First-principles data

Within DFT-LDA, a neutral As vacancy (V(As)) (site 2 of 2) in seligmannite CuPbAsS3 (24-atom supercell) (remark: doubtful) is found to have a total spin moment per cell of 0.386 μ_B and a maximum spin magnetic moment on a single atom of 0.278 μ_B.

BaVNiP2 (space group I-4m2, no. 119) was studied in MACE-MPA-0 (machine-learned potential) (remark: without LO-TO splitting), where its highest Γ-point phonon frequency equals 301 1/cm.

La2Sb (1 0 1) (space group P4/nmm, no. 129) (8.2 Å thick film) was studied in MACE-MPA-0 (machine-learned potential), where its surface formation energy equals 0.78 J/m^2.

Sr2RuH6 (1 1 0) (space group Fm-3m, no. 225) (5.3 Å thick film) was studied in TPSS, where its ionization energy equals 3.77 eV.